Simulation summary

compound & case & method & remark & result \\
\hline
amorphous SiO2 with 4.1 OH per nm² & reaction O-H* + O-AlCl2* → (O)2AlCl* + HCl (later ligand exchange; following O-H* + AlCl3 → O-AlCl2* + HCl; the grafted Al is bonded to one O and one OH of the surface), 1.45 nm² cell & transition-state theory on rev-vdW-DF2//r2SCAN+rVV10 & r2SCAN+rVV10 missed its lab check on barriers; one patch of a glass that a learned potential made; the products lie above the transition state & log10 of the rate constant of crossing the barrier in s⁻¹ (100 °C) -2.8; log10 of the rate constant of crossing the barrier in s⁻¹ (200 °C) 0.7; log10 of the rate constant of crossing the barrier in s⁻¹ (300 °C) 2.9; log10 of the rate constant of crossing the barrier in s⁻¹ (400 °C) 4.5 \\
wurtzite AlN containing 16.7 at.% scandium relative to total cations & stress-free, Al$_{40}$Sc$_8$N$_{48}$ SQS supercell, one configuration & HSE & - & static permittivity perpendicular to c (at fixed strain) 8.50; static permittivity along c (at fixed strain) 10.86 \\
chlorine-passivated Si(100)-2×1 surface with one chlorine atom on each dimer atom & etch step (*Si)2(*SiCl)SiCl + H2O(g) → (*Si)2(*SiCl)Si(OH) + HCl(g) (H2O replacing Cl), 1.18 nm² surface cell & HSE06-D3(BJ)//r2SCAN+rVV10 with a ωB97M-V cluster correction & not checked against measurements & adsorption energy before reaction (negative if bound) -0.33 eV; reaction energy (from the separated reactants to the separated products) 0.17 eV; reaction energy (from the separated reactants to the adsorbed products, before desorption) 0.21 eV; desorption energy of the gaseous product -0.03 eV \\
Ti(CH2)(CH3) adsorbed on Si-terminated TiSi(210) (axes b < c < a) & - & rev-vdW-DF2 & - & net Bader charge on the adsorbate -0.62 e; work function change on adsorption (one adsorbate per 0.97 nm²) -0.88 eV; highest harmonic wavenumber of the adsorbate 2941 cm-1 \\
process HF(g) + e⁻ → F⁺(g) + H(g) + 2e⁻ & - & CCSD(T)//ωB97X-D3(BJ) & not checked against measurements & thermochemical threshold energy at 0 K 23.13 eV \\
gas-phase dissociative ionization e⁻ + ZrCl3(acac) → ZrCl3⁺ + acac + 2 e⁻ & acac: acetylacetonato & r2SCAN-D4//ωB97X-D3(BJ) & not checked against measurements & thermochemical threshold energy at 0 K 12.88 eV \\
cubic indium sesquioxide & vacant In site ($\mathrm{Va_{In}}$), on In bonded to 6 O at 2.19 Å on average, magnetization 3 μB per cell at charge +2 and 2 μB per cell at charge +1 & HISS & the same atoms are lower as another defect; the spin is unsure; the host also self-traps holes; such barriers missed their lab check, and real ones can be far lower & classical capture barrier from the configuration-coordinate curves (hole capture at charge +1) 0.00 eV; Marcus capture barrier (hole capture at charge +1) 0.00 eV \\
otherwise uncovered silicon (001) surface with 2×1 periodicity & reaction H* + H* → H2(g) (recombinative desorption) at the two atoms of one dimer (Si-H and Sn-H), 2.36 nm² surface cell & transition-state theory on rev-vdW-DF2//r2SCAN+rVV10 & r2SCAN+rVV10 missed its lab check on barriers; the surface rearranged as it relaxed & log10 of the rate constant of crossing the barrier in s⁻¹ (400 °C) 3.5; log10 of the rate constant of crossing the barrier in s⁻¹ (600 °C) 5.8; log10 of the rate constant of crossing the barrier in s⁻¹ (800 °C) 7.2; log10 of the rate constant of crossing the barrier in s⁻¹ (1000 °C) 8.2 \\
oxygen vacancy (V_O) close to the interface between amorphous Al$_2$O$_3$ and amorphous InGa$_3$Zn$_2$O$_8$ & distance to interface 2 = 1.9 Å, in a-Al$_2$O$_3$, Al coordination number 2 & r²SCAN & one site in one model; one charge is only metastable; not converged with the cell's size; a lower structure may be missing; the same calculation in HSE06 missed its lab check & transition level above valence band of amorphous InGa3Zn2O8 (+2/+1) 3.47 eV; transition level above valence band of amorphous InGa3Zn2O8 (+2/0) 2.92 eV \\
gaseous SiH3(NCO) & name: (isocyanato)silane & binary-encounter-Bethe (BEB) theory on Hartree-Fock orbitals with an ωB97M-V threshold & not checked against measurements & total electron-impact ionization cross section at 12 eV 0.152 Å²; total electron-impact ionization cross section at 15 eV 0.779 Å²; total electron-impact ionization cross section at 20 eV 2.34 Å²; total electron-impact ionization cross section at 30 eV 5.05 Å²; total electron-impact ionization cross section at 50 eV 7.38 Å²; total electron-impact ionization cross section at 70 eV 7.99 Å² \\
process OsCl$_3$(g) + e⁻ → OsCl$_2$(g) + Cl⁺(g) + 2e⁻ & - & B2GP-PLYP-D3(BJ)//ωB97X-D3(BJ) & not checked against measurements & thermochemical threshold energy at 0 K 16.01 eV \\
low-density amorphous InGaZnO$_4$ (5.53 g/cm³) & O atom (neighbours Ga at 1.85 Å (which has 4 O), Zn at 1.86 Å (2 O), Ga at 1.87 Å (4 O); 3.16 Å from the defect) at an O vacancy (charge +1; the missing O was bonded to 2 Ga and 2 Zn; nearest metals Zn at 1.8 Å, Ga at 2.1 Å, Ga at 2.4 Å, Zn at 2.6 Å and Ga at 3.1 Å) & r²SCAN & a learned potential made the glass; this form is never the stable one in HSE06 & net s spin on the atom (in its PAW sphere) 0.008 electrons; net p spin on the atom (in its PAW sphere) 0.097 electrons \\